Task: estimate the RPBE//rev-vdW-DF2 result for CH₃CH₂I* → CH₃CHI* + H* on Ru(0001) at a precoverage of 1.3 COD per nm² (1.59 nm² cell, cod: 1,5-cyclooctadiene) (remark: a lower path, on which other bonds change too, may exist; a reactant or product has no intact minimum; the clean surface's cell may differ in width; the clean surface's value is doubtful; further bonds break past the saddle).
Answer: ΔETS relative to the clean surface (gas-phase reference for both) 0.81 eV

Q: What does HSE06 ΔSCF on r2SCAN geometries give for the (Zr_Al–Zr_Al) defect complex in 2H-AlN (charge -2, atom: N with 2 Al at 1.78 Å and 2 Zr at 2.10 to 2.26 Å, 2.1 Å from the defect) (remark: such values missed their lab check)?
A: The N 1s core-level shift relative to the perfect crystal is -2.35 eV.

Task: estimate the harmonic transition-state theory on r2SCAN+rVV10//rev-vdW-DF2 result for the reaction SiH3N(C(CH3)(NCH(CH3)2))(CH(CH3)2)* → SiH2N(C(CH3)(NCH(CH3)2))(CH(CH3)2)* + H* on Co/Si-terminated CoSi2(110) (remark: the same calculation in rev-vdW-DF2 missed its lab check on barriers; a lower, chelated state may have been missed; it probably has a faster way to split).
Answer: decadic logarithm of the forward rate coefficient in s⁻¹ at 200 °C 8.1, decadic logarithm of the forward rate coefficient in s⁻¹ at 300 °C 9.3 and decadic logarithm of the forward rate coefficient in s⁻¹ at 400 °C 10.1

Q: What does LAK on r2SCAN geometries give for an O atom (bonded to 2 In and 2 Zn; 3.58 Å from the defect) at an O vacancy with one H 2.2 Å away (charge -1; as H on metal; the missing O was bonded to 1 Ga and 2 Zn; the metals nearest to the vacant site are In at 1.6 Å, In at 1.8 Å, Ga at 2.5 Å, Zn at 2.6 Å and Zn at 3.2 Å) in amorphous indium gallium zinc oxide with an atomic ratio of In:Ga:Zn = 2:1:3 (remark: such values missed their lab check; a learned potential made the glass; the structure isn't a minimum in HSE06; metals trap two of the electrons, and in HSE06 such forms are almost never as stable as charge +1; includes a lasting rearrangement of the glass)?
A: The nuclear quadrupole coupling constant C_Q of ¹⁷O is 1.52 MHz.

Task: estimate the HSE06-D3(BJ)//r2SCAN+rVV10 with a ωB97M-V cluster correction result for the reaction ZrCp(NMe2)3 → Zr(C5H5)(NMe2)2* + NMe2* (dissociative adsorption) on bare α-quartz SiO2(0001), closed by siloxane bridges (1.44 nm² cell) (remark: not checked against measurements).
Answer: E_ads before reaction (negative = bound) -0.81 eV

Task: estimate the PBEsol ΔSCF on r2SCAN+rVV10 geometries result for an I atom (bonded to Hf) of intact adsorbed HfI4 on clean m-HfO₂(1̄11) (surface coverage 0.76 nm⁻²) (remark: its lab check passed, but had no case like this).
Answer: binding energy Eb of the iodine 3d5/2 level with respect to the vacuum level of the surface without adsorbates (calibrated to one measured line) 624.18 eV

Q: What does PBEsol give for Sc randomly substituted for Al in ScAl (Pm3̄m, No. 221) (6.1 per 100 lattice sites, i.e. 12% of the Al sublattice, ferromagnetic initialization) (remark: relaxed without spin)?
A: The average magnitude of the atomic magnetic moments is 0.00 μB and the maximum magnitude of the on-site magnetic moment is 0.18 μB.

Task: estimate the rev-vdW-DF2 result for the sublimation Mn2(C7H12N3)2(C5H5)2(s) → Mn2(C7H12N3)2(C5H5)2(g) (C7H12N3 has SMILES C1CN=C2[N-]CCCN2C1) (molecular crystal in the P1̄ structure, primitive cell of 1 formula unit) (remark: this method missed its lab check on differences between like compounds; the crystal's bond lengths may be wrong, to judge by measurements).
Answer: change in zero-point vibrational energy (ZPVE) upon sublimation -5.9 kJ/mol

Task: estimate the r2SCAN+rVV10 result for wz-Zn₀.₆₇Mg₀.₃₃O with Si and compensating vacancies on 2.08% and 2.08% of the cation lattice sites, respectively (fully relaxed, single Zn₃₀Mg₁₆SiO₄₈ SQS).
Answer: average Born effective charge of Zn perpendicular to the c axis 2.00 e, mean Born dynamical charge of Zn along [0001] or [001] (c axis) 2.04 e, average Born effective charge of Mg perpendicular to the c axis 1.91 e, mean Born dynamical charge of Mg along [0001] or [001] (c axis) 1.98 e, average Born effective charge of Si perpendicular to the c axis 3.05 e and mean Born dynamical charge of Si along [0001] or [001] (c axis) 3.52 e

Task: estimate the DLPNO-CCSD(T)/CBS//B3LYP-D4 plus ωB97M-V/SMD solvation result for HF-induced Si–H bond breaking in the SiGe model cluster SiH(GeH₃)(OH)–H in water (3 added explicit waters, c(etchant) = 1 mol/L, along the associative path) (remark: this method missed its lab check).
Answer: free energy of activation ΔG_act (25 °C, max. rise from reactants or any prior minimum) 76.4 kJ/mol and log₁₀(k_TST/s⁻¹) per bond (25 °C, [etchant] = 1 M) -0.6

Task: estimate the HSE06 result for Asᵢ in Ga₃AlP₄ (P4̄3m, No. 215) (ordered alloy, elemental reference states for all atomic chemical potentials) (remark: a lower state may be missing; not checked against measurements).
Answer: formation energy in the -1 charge state with the Fermi level at the valence band maximum 5.51 eV

Q: What does LAK on r2SCAN geometries give for an O atom (bonded to 4 Zn; 3.33 Å from the defect) at an O vacancy with one H 3.9 Å away (charge -1; as H on metal; the missing O was bonded to 1 In and 3 Zn; the metals nearest to the vacant site are Zn at 1.5 Å, Zn at 1.7 Å, Zn at 1.8 Å, Zn at 2.6 Å and Zn at 2.9 Å) in amorphous In-Zn-O with In:Zn = 1:3 (remark: such values missed their lab check; a learned potential made the glass; metals trap two of the electrons, and in HSE06 such forms are almost never as stable as charge +1)?
A: The nuclear quadrupole coupling constant C_Q of ¹⁷O is -1.66 MHz.

Q: What does PBEsol give for Pt (Fm3̄m, No. 225) (under uniaxial tension along [100], all other stress components relaxed) (remark: sensitive to the electronic smearing; past the first instability in r2SCAN)?
A: The true tensile stress at 37.5% strain is 32.0 GPa and the true tensile stress at 40% strain is 31.5 GPa.

Task: estimate the optB88-vdW on rev-vdW-DF2 geometries result for an ordered monolayer of the carboxylic acid C8H8O2 (R-COOH → RCOO* + ½ H2, R = benzyl) on bare W(110) surface (molecular coverage 4.72 nm⁻², 2 per periodic cell) (remark: this kind of calculation missed its lab check; such changes were mostly too negative; noisy by about 0.05 eV; a carboxylate has bent over, and binds through its carbon too).
Answer: work function change upon coating -1.41 eV

Task: estimate the BEEF-vdW on rev-vdW-DF2 geometries result for an ordered monolayer of the alcohol C10H5F17O (R-OH → RO* + ½ H2, R = 1H,1H,2H,2H-perfluorodecyl) on unmodified RuAl (110) surface (molecular coverage 2.28 nm⁻², 2 per periodic cell) (remark: not checked against measurements; r2SCAN+rVV10's magnetism here may be an artefact).
Answer: SAM formation energy per molecule vs the unfunctionalized surface and gas-phase precursor (negative if exothermic) -1.55 eV and surface work function prior to functionalisation 4.92 eV

Task: estimate the RPBE//r2SCAN+rVV10 result for the reaction Sn(OiPr)4* + 4 H* (on O) → Sn vacancy holding 4 H + Sn(OiPr)4(g) at a top Sn atom (originally bonded to 5 O) on (110) face of rutile SnO₂ without adsorbates (A = 1.29 nm² per surface cell) (remark: not checked against measurements; a state may be metastable; sensitive to the slab's thickness).
Answer: desorption energy of the volatile etch product -0.32 eV